Simulation summary

crystal  symmetry  case  functional  result
ordered Sn₀.₂₅Ge₀.₁₂₅Si₀.₆₂₅  P3m1, trigonal  under biaxial strain of +1.6% in the (0001) plane  OFR2  N(E) within ~0.2 eV of E_F 0.061 states/eV per atom; E_strain 5.362 meV per atom; mean biaxial stress (tension positive) 2.528 GPa
AuPd₂V  P4/mmm, tetragonal  uniaxial strain ∥ [100]: +1.5%  r²SCAN  N(E) within ~0.2 eV of E_F 0.837 states/eV per atom; mean Fermi speed 4.232 10⁵ m/s; E_strain 2.352 meV per atom; tension-positive uniaxial stress 3.035 GPa
Sn₂PtCdO₆  Cmmm, orthorhombic  uniaxial strain ∥ [001]: +1.5%  r2SCAN+SOC  N(E) within ~0.2 eV of E_F 0.068 states/eV per atom
SnHfSe₂Te₂  Pm, monoclinic  -  BEEF-vdW  N(E) within ~0.2 eV of E_F 0.278 states/eV per atom
ZnIn₂Zr  I4/mmm, tetragonal  -  r²SCAN  N(E) within ~0.2 eV of E_F 0.644 states/eV per atom; mean Fermi speed 5.127 10⁵ m/s; direction-averaged Drude plasma frequency 5.050 eV; ω_p (basal plane) 5.090 eV; ħω_p,c 4.970 eV; ρ × λ (directional average) 11.29 10⁻¹⁶ Ω m²
LiCuPt₂  Fm3̄m, cubic  at the lattice parameters of Pt₂CuZn  PBEsol  N(E) within ~0.2 eV of E_F 0.798 states/eV per atom; mean Fermi speed 3.472 10⁵ m/s; direction-averaged Drude plasma frequency 5.630 eV; ρ × λ (directional average) 8.561 10⁻¹⁶ Ω m²
CuIrMg₂N₂  Pmmm, orthorhombic  -  HSE06  N(E) within ~0.2 eV of E_F 0.113 states/eV per atom
CuNi₂Hf  I4/mmm, tetragonal  -  LAK  N(E) within ~0.2 eV of E_F 0.392 states/eV per atom; mean Fermi speed 4.807 10⁵ m/s